Simulation summary

| compound | space group | system | method | result |
|---|---|---|---|---|
| orthorhombic In$_{3}$NPAs | Imm2 | +6.75% shear strain between [010] and [001] | SCAN | strain energy per atom 13.90 meV/atom; shear stress τ 2.902 GPa |
| quartz-type GeO$_{2}$ | - | +2.4% biaxial strain in the (0001) plane, other dimensions held | PET-MAD-S 1.6+D3(BJ) (machine-learned potential) | strain energy per atom 3.848 meV/atom; average of the two in-plane principal stresses (tension taken as positive) 1.841 GPa |